Calculated properties

According to CCSD(T)//PBE0-D3(BJ), the gas-phase reaction YCp2(NEt2) → YCp2 + NEt2 (remark: not checked against measurements; the program warned about an electronic state) has a bond dissociation energy at 298 K (as an enthalpy) of 355.9 kJ mol⁻¹.